First-principles data

According to ωB97X-D3(BJ), gaseous quintet RhH(NH2)2(PF3)3 (remark: a species has a lower, rearranged form; a species is a high-lying quintet, not what would really form) has a dipole moment of 1.24 D.
At the PBEsol on r²SCAN geometries level, N interstitial at the (0001) I2 stacking fault in hexagonal rhenium (Re) [P63/mmc] (remark: not checked against measurements) shows a segregation energy (on the lowest site in the fault, negative if bound) of -0.164 eV.
According to PBEsol on r²SCAN geometries, P substituting for Ta in amorphous Ta50N32O18 (site-averaged) (remark: not checked against measurements; a learned potential made the glass; some hops differ from the host atom's; sites were chosen for an easy hop of the host's atom) has a binding energy to a neighbouring Ta vacancy (positive if they attract) of -0.13 eV.
According to GGA-PBEsol, a substitutional Bi impurity at the Al site in alpha-aluminium oxide [R-3c] (in the q = +2 charge state) has a distance from Bi to O (the 3 nearest O) of 2.03 Å, a stretching force constant between Bi and O (the 3 nearest O) of 16.9 eV/Å², a distance from Bi to O (the 4th to 6th nearest O) of 2.13 Å and a stretching force constant between Bi and O (the 4th to 6th nearest O) of 8.9 eV/Å².
According to HSE, Hf on Ga's site next to Li on Ga's site in beta-Ga2O3 [C2/m] (charge 0, spin 1/2, on the Ga site with 6 O at a mean 2.00 Å and the Ga site with 6 O at a mean 2.00 Å, about C1 symmetry, nucleus: Ga with 6 O at 1.93 to 2.06 Å, 2.06 Å from the atom with the most spin) has a quadrupole coupling eQVzz/h of ⁶⁹Ga of 19.7 MHz, a field-gradient asymmetry η of 0.42, a net spin on the atom (in its Voronoi cell) of -0.006 electrons, a net s spin on the atom (in its PAW sphere) of -0.003 electrons and a net p spin on the atom (in its PAW sphere) of -0.006 electrons.
According to r²SCAN+rVV10, the reaction O-H* + SiCl4 + pyridine → O-SiCl3* + pyridine·HCl (first ligand exchange) on OH-terminated α-cristobalite SiO2(101) with 4.9 OH nm⁻² as single silanols (1.63 nm² supercell) (remark: not checked against measurements) has a co-adsorption energy of both molecules before reaction (negative if bound) of -1.38 eV, a reaction energy (from the separated reactants to the separated products) of -0.86 eV, a reaction energy (from the separated reactants to the separated products, at the best site found) of -1.06 eV, a reaction energy (from the separated reactants to the adsorbed products, before desorption) of -2.13 eV and a desorption energy of the gaseous product of 1.27 eV.
At the LAK on r²SCAN geometries level, an O atom (bonded to 1 In and 2 Ga; 3.73 Å from the defect) at interstitial H (charge -1; as a hydroxyl; nearest metals Ga at 2.3 Å, Ga at 2.7 Å, Ga at 2.7 Å, Ga at 2.7 Å and In at 2.8 Å) in amorphous indium-gallium oxide (1:5 In:Ga) (remark: such values missed their lab check; a learned potential made the glass; metals trap two of the electrons, and in HSE06 such forms are almost never as stable as charge +1; includes a lasting rearrangement of the glass; the sign means little, as η is near 1) shows a quadrupole coupling C_Q of ¹⁷O of -4.19 MHz.
At the r²SCAN on r²SCAN+rVV10 geometries level, a C atom (bonded to 3 H and C; one of 3 alike) of intact adsorbed tBuOH on amorphous HfO2 with 6.7 OH per nm² (coverage 0.84 per nm²) (remark: one small patch, and a learned potential made the glass) shows a Bader charge of C (ground state) of 0.02 e, a Bader charge of C (with the core hole, counting its charge) of -1.11 e, an adsorbate's gain of Bader electrons with the core hole (which overstates the charge transfer) of 0.09 and a range of the initial-state C 1s shifts over the like atoms (highest less lowest) of 0.44 eV.
According to LAK on r²SCAN geometries, an O atom (neighbours Zn at 1.92 Å (which has 4 O), In at 2.04 Å (5 O), In at 2.13 Å (6 O); 3.05 Å from the defect) at an O vacancy holding one H (charge -1; as H on metal; the missing O was bonded to 3 In and 1 Zn; nearest metals In at 1.8 Å, In at 2.3 Å, Zn at 2.7 Å, In at 3.7 Å and In at 3.8 Å) in amorphous indium-zinc oxide (2:1 In:Zn) (remark: such values missed their lab check; a learned potential made the glass; it may ionize in a larger cell; metals trap two of the electrons, and in HSE06 such forms are almost never as stable as charge +1) has a quadrupole coupling C_Q of ¹⁷O of 3.26 MHz and a field-gradient asymmetry η of 0.60.
At the LAK on r²SCAN geometries level, an O atom (bonded to 3 In and 1 Ga at 2.00 to 2.18 Å) in amorphous indium-gallium oxide (2:1 In:Ga) (pristine structure from quench run 7) (remark: such values missed their lab check; a learned potential made the glass) shows a quadrupole coupling C_Q of ¹⁷O of -0.94 MHz.
At the r²SCAN+rVV10 level, 3-atom Ta cluster on the Pt(111) surface (lowest-energy isomer identified, without surface reaction) (remark: this method missed its lab check; rests on an intact structure that is metastable against reacting with the surface; the program warned about an electronic state) shows a binding energy per atom against isolated adatoms (positive if bound) of -0.54 eV, an energy to detach one atom as an isolated adatom of -0.66 eV, an energy per atom relative to the bulk metal of 0.53 eV and a binding energy per atom against free atoms (positive if bound) of 7.77 eV.
At the rev-vdW-DF2 level, an ordered monolayer of the alkyne C6H10 (R-C≡CH → RCC* + ½ H2, R = butyl) on clean Ta(110) (areal density 4.35 nm⁻², 1-molecule supercell) (remark: this kind of calculation missed its lab check; such tilts were far too large) shows a tilt of the tails from the surface normal of 43 degrees.